DFT results

| Formula | Space group | System | Functional | Result |
|---|---|---|---|---|
| D019 YAl<sub>3</sub> | P6<sub>3</sub>/mmc, #194 | - | r²SCAN | Im ε<sub>inter</sub> at ħω = 0.5 eV 48; Im ε<sub>inter</sub> at ħω = 0.75 eV 26; Im ε<sub>inter</sub> at ħω = 1 eV 29; Im ε<sub>inter</sub> at ħω = 1.25 eV 34; Im ε<sub>inter</sub> at ħω = 1.5 eV 30; Im ε<sub>inter</sub> at ħω = 2 eV 28 |
| Mg<sub>3</sub>CuIn | C2/m, #12 | - | r²SCAN | Im ε<sub>inter</sub> at ħω = 0.5 eV 70; Im ε<sub>inter</sub> at ħω = 0.75 eV 47; Im ε<sub>inter</sub> at ħω = 1 eV 36; Im ε<sub>inter</sub> at ħω = 1.25 eV 29; Im ε<sub>inter</sub> at ħω = 1.5 eV 26; Im ε<sub>inter</sub> at ħω = 2 eV 31 |
| Ru<sub>2</sub>ZrSi | Fm-3m, #225 | 99Ru Mössbauer spectroscopy | r²SCAN | Ru Mössbauer shift δ (w.r.t. Ru metal) -0.49 mm/s; Ru quadrupole coupling constant 0.00 mm/s |
| Sc<sub>5</sub>ZrAl<sub>3</sub> | P6<sub>3</sub>/mcm, #193 | - | r²SCAN | rigidity modulus 51.8 GPa; elastic modulus 127 GPa; Poisson ratio 0.23; mass per unit volume 3.46 g cm⁻³; inverse volume compressibility 77.4 GPa; A<sub>U</sub> 0.17 |
| Sc3Pd2Au3 | P-62m | - | r²SCAN | R at λ = 450 nm 46 %; R at λ = 550 nm 51 %; R at λ = 633 nm 50 %; R at λ = 650 nm 52 % |
| SrNb<sub>2</sub>S<sub>4</sub> | Pbcm, #57 | - | r²SCAN | volume per atom 21.2 Å^3/atom |
| AlCoCuO4 | P4_122, tetragonal | - | r²SCAN+U | electron occupation of the 3d subshell per copper atom 9.0; normalized first moment of the occupied Cu 3d projected density of states about the VBM -4.92 eV; electron occupation of the 3d subshell per cobalt atom 7.2; normalized first moment of the occupied Co 3d projected density of states about the VBM -2.62 eV; electron occupation of the 3p subshell per aluminum atom 0.6; normalized first moment of the occupied Al 3p projected density of states about the VBM -4.72 eV |
| Cu<sub>15</sub>AuAl<sub>4</sub> | P4/mmm, #123 | - | r²SCAN | unscreened intraband plasma energy 7.71 eV; unscreened plasma energy (minimum over polarisation directions) 7.35 eV; lowest plasmon energy 12.49 eV; LSPR quality factor −ε′/ε″ (λ = 633 nm) 3.0; α<sub>s</sub> (opaque sample) 21 %; light transmittance τ<sub>v</sub> of a 10 nm layer 49 % |
| AgCrP<sub>2</sub>Se<sub>6</sub> | C2, #5 | - | r²SCAN+rVV10 | elastic tensor component C<sub>44</sub> 7.4 GPa; elastic tensor component C<sub>55</sub> 7.8 GPa; elastic tensor component C<sub>66</sub> 28.6 GPa; elastic tensor component C<sub>15</sub> 0.1 GPa; elastic tensor component C<sub>25</sub> -0.5 GPa; elastic tensor component C<sub>35</sub> -0.2 GPa |
| Y5Ge2Sb2 | Cmce | - | r²SCAN+rVV10 | elastic tensor component C<sub>44</sub> 36.1 GPa; elastic tensor component C<sub>55</sub> 47.0 GPa; elastic tensor component C<sub>66</sub> 18.5 GPa |
| YPu3O8 | R-3m | - | r²SCAN+U | Im ε<sub>inter</sub> at ħω = 3 eV 2.3; Im ε<sub>inter</sub> at ħω = 5 eV 3.6 |
| FeCoP | P4/nmm, #129 | - | r²SCAN | lightness (L*) 81; redness (a*) -2; b* coordinate in CIELAB colour space 0.00; CIELAB chroma C* 2 |
| BiCoO<sub>3</sub> | Pnma, #62 | - | r²SCAN+U | effective mass of electrons along the crystallographic a axis 4.3 m0; electron effective mass along [010] 8.4 m0; electron mass parallel to the c-axis 14 m0 |
| PdCu<sub>3</sub>Al<sub>2</sub> | Fddd, #70 | - | r²SCAN | compression modulus 156 GPa |
| CdCl2-type NiCl<sub>2</sub> | - | - | r²SCAN+U+rVV10 | ⟨μ<sub>spin</sub>(Ni)⟩ including induced moments 2 μ_B |
| Na<sub>6</sub>(AsF<sub>6</sub>)F<sub>6</sub> | P-1, #2 | - | r²SCAN | E(VB) − E(VB−1) in the spin channel of the valence-band maximum 0.12 eV; energy offset to the valence-band maximum of the other spin channel 0.04 eV |